Simulation summary

| formula | symmetry | system | theory | remark | result |
|---|---|---|---|---|---|
| Ca-La-Pt compound CaLa₃Pt₂ | Pmc2₁, orthorhombic | (110) facet, 4.3 Å slab | PET-OMat-S (machine-learned potential) | - | surface energy 0.54 J/m² |
| Ba₂GeBi₅ | I4mm, tetragonal | neutral Bi monovacancy (12-fold site), 32-atom simulation cell, with respect to the elemental phases | HSE06 | doubtful: it includes the strain energy of another functional's geometry | formation energy 0.14 eV |
| CaNiSb₂ (calcium nickel antimonide) | P4/nmm, tetragonal | (100) facet, 6.5 Å slab | HSE06 | doubtful: it includes the strain energy of another functional's geometry | surface energy 0.78 J/m² |
| Ca-Zn compound CaZn₁₁ | I4₁/amd, tetragonal | - | PBEsol | - | density of states within about 0.4 eV of the Fermi level 0.194 states/eV per atom |
| Ni-Al compound Ni₈Al | I4/mmm, tetragonal | (001) facet, 7.0 Å slab | HSE06 | doubtful: it includes the strain energy of another functional's geometry | surface energy 1.78 J/m² |
| Fe3C-type Pt₃Si | - | Au incorporated on the Pt sublattice (10-fold site), 4.17% Au doping | MS0 | - | density of states within about 0.4 eV of the Fermi level 0.335 states/eV per atom |
| CsBH₄ (cesium borohydride) | F4̄3m, cubic | (001) facet, 14.4 Å slab | HSE06 | - | distance between the film's outermost nuclei 12.43 Å; shortest distance between two atoms 1.227 Å |
| Pt-Ni-Cu compound Pt₄NiCu₄ | - | thin (001)-oriented layer, around 7 Å in thickness, indices relative to the ordered structure's axes, outermost Cu exchanged for Au | r2SCAN | - | work function 5.41 eV |
| GdInO3 | P63cm | Mn substituting for In, 1 in 6 | HSE06 | - | calculated widest gap near the Fermi level 3.072 eV; calculated gap between filled and empty levels 3.072 eV; net spin moment of the cell 46 μB; largest spin moment on one atom 6.844 μB |
| Ru-Rh compound RuRh₇ | Fm3̄m, cubic | neutral Rh monovacancy (next to 10 Rh and 2 Ru), 32-atom host supercell | PBEsol | - | density of states within about 0.4 eV of the Fermi level 1.315 states/eV per atom |
| Ca-Au-Al compound CaAuAl | P6̄2m, hexagonal | (101̄0) facet, 18.5 Å slab | PBEsol | - | density of states within about 0.2 eV of the Fermi level 0.518 states/eV per atom |
| In3GaSe3S | - | Cd substituting for Ga (next to 1 In, 1 S and 2 Se) in a sheet, 1 in 4 | HSE06 | doubtful | electron affinity 5.44 eV |
| Hg2Mo2Ni3Ir | I4mm | - | optB88-vdW | - | density of states within about 0.4 eV of the Fermi level 0.694 states/eV per atom |
| U-Pb compound UPb₂ | Cmmm, orthorhombic | (100) facet, 6.7 Å slab | LDA | - | density of states within about 0.2 eV of the Fermi level 2.093 states/eV per atom; spin polarisation near the Fermi level 15.86 %; largest spin moment on one atom 1.304 μB |
| La3Ni2N3SbP | Cmcm | - | r2SCAN | - | mean distance from Sb to its nearest neighbour 2.084 Å |
| Y-Pd-Al compound Y₅PdAl₄ | P4/mmm, tetragonal | - | r2SCAN | - | lattice constant a 3.574 Å; lattice constant c 18.02 Å |
| Nb-Pd-Al compound NbPd₂Al₃ | P4/mmm, tetragonal | Mn incorporated on the Nb sublattice, site fraction 1/4 | LDA | doubtful: it includes the strain energy of another functional's geometry | substitution energy 0.92 eV |
| Pt2ZnGa2 | P-3m1 | - | PET-MAD-S 1.6 (machine-learned potential) | - | shear modulus (Hill average) 50.95 GPa; Young's modulus (Hill average) 136.9 GPa; elastic constant C11 199.7 GPa; elastic constant C12 106.7 GPa; elastic constant C13 112.7 GPa; elastic constant C33 260.4 GPa |
| Ba₃In₂P₄ (barium indium phosphide) | C2/m, monoclinic | - | r2SCAN | - | electron effective mass 0.34 electron masses |
| Co-Ni-Cu compound CoNiCu | P4mm, tetragonal | neutral Co monovacancy (next to 4 Co and 8 Cu), 54-atom simulation cell, with respect to the elemental phases | r2SCAN | - | formation energy 1.45 eV |
| ScS (scandium monosulfide) | P6₃/mmc, hexagonal | W incorporated on the Sc sublattice, site fraction 1/18 | PET-OMat-S (machine-learned potential) | - | substitution energy 3.85 eV |
| Na₃AsS₄ (sodium thioarsenate) | Pmn2₁, orthorhombic | - | mTASK | - | calculated band gap 3.75 eV |
| Sc-Ru-Ga compound Sc₄Ru₃Ga | R3̄m, rhombohedral | - | SevenNet-l3i5 (machine-learned potential) | - | bulk modulus 130 GPa |
| Co-Pd-Cu-Sn compound Co₂PdCu₃Sn₂ | Fmmm, orthorhombic | - | PBEsol | doubtful | magnetic moment 0.13 μB per atom |
| Ti-Co-Cu compound Ti₄CoCu₃ | I4mm, tetragonal | (100) facet, 8.6 Å slab | PBEsol | - | work function 4.30 eV |
| Ag-Zn-In compound Ag₃ZnIn₈ | Pm3̄m, cubic | (111) facet, 11.3 Å slab | r2SCAN+D4 | doubtful | density of states within about 0.2 eV of the Fermi level 0.411 states/eV per atom |
| ordered CsSrAs₀.₅Sb₀.₅ | P4mm, tetragonal | neutral Cs monovacancy (9-fold site), 24-atom host supercell | r2SCAN | - | largest shift of a host atom 0.212 Å |
| Mg2BiN | R-3m | - | SOGGA11 | - | density of states within about 0.4 eV of the Fermi level 0.127 states/eV per atom |
| SrO₂ (strontium peroxide) | Cmcm, orthorhombic | Ca incorporated on the Sr sublattice, site fraction 1/12 | HSE06 | - | calculated widest gap near the Fermi level 4.457 eV; calculated gap between filled and empty levels 4.457 eV |
| Mg2HgZnS4 | P3m1 | (11-20) surface, 9.9 Å film | HSEsol | - | ionization energy 6.45 eV |
| Nb-W-Rh compound Nb₆WRh | I4/mmm, tetragonal | neutral W monovacancy, 32-atom simulation cell, with respect to the elemental phases | r2SCAN | - | formation energy 2.23 eV |
| Sc4SiS3 | I4/mmm | P substituting for S (site 1 of 2), 1 in 12 | PBEsol | - | substitution energy 0.90 eV |